## Ta0.79Si0.13Hf0.08O2.395 glass
r2SCAN+rVV10 results
remark: a learned potential made the glass
mass density: 6.742 g/cm3
Young's modulus of elasticity: 85.4 GPa
average number of nearest neighbors per cation: 5.36
average nearest-neighbor bond length: 1.923 Å
ΔEf: -3.05 eV per atom

## As40Se26Te34 glass
r2SCAN with HSE06's shift results
remark: a learned potential made the glass
refractive index at 1550 nm: 3.478

## Hf0.54La0.24Zr0.12Si0.1O1.88 glass
r2SCAN results
remark: a learned potential made the glass
static dielectric constant ε0: 19.8

## Hf0.44Zr0.11Te0.45O2 glass
r2SCAN+rVV10 results
remark: a learned potential made the glass
mass density: 6.831 g/cm3
Young's modulus of elasticity: 73.3 GPa
average number of nearest neighbors per cation: 5.28
average nearest-neighbor bond length: 2.059 Å
ΔEf: -2.52 eV per atom

## Si0.73C0.2H0.07 glass (2.381 g/cm3)
r2SCAN results
remark: a learned potential made the glass
static dielectric constant ε0: 16.4

## amorphous Ge21Se66Te13
r2SCAN+rVV10 results
remark: a learned potential made the glass
mass density: 4.336 g/cm3
Young's modulus of elasticity: 13.3 GPa
average coordination number Z: 2.44
average nearest-neighbor bond length: 2.422 Å
ΔEf: -0.102 eV per atom

## Sn0.45Si0.29Ga0.26O1.87 glass
r2SCAN results
remark: a learned potential made the glass
static dielectric constant ε0: 9.72

## Ti0.5Zr0.5O2 glass
r2SCAN+rVV10 results
remark: a learned potential made the glass
mass density: 4.792 g/cm3
Young's modulus of elasticity: 132 GPa
average number of nearest neighbors per cation: 6.14
average nearest-neighbor bond length: 2.046 Å
ΔEf: -3.48 eV per atom

## Ge21Se43Te36 glass
r2SCAN results
remark: a learned potential made the glass
static dielectric constant ε0: 13.7

## Al0.51Hf0.49O1.745 glass
r2SCAN+rVV10 results
remark: a learned potential made the glass
mass density: 6.792 g/cm3
Young's modulus of elasticity: 158 GPa
average number of nearest neighbors per cation: 5.52
average nearest-neighbor bond length: 1.979 Å
ΔEf: -3.48 eV per atom

## Ta0.77Al0.23O2.27 glass
r2SCAN results
remark: a learned potential made the glass
static dielectric constant ε0: 15.5

## amorphous H46B44C10 at 1.953 g/cm³
r2SCAN+rVV10 results
remark: a learned potential made the glass
Young's modulus of elasticity: 213 GPa
average coordination number Z: 5.65
average nearest-neighbor bond length: 1.715 Å
ΔEf: 0.148 eV per atom
calculated pressure: 23 GPa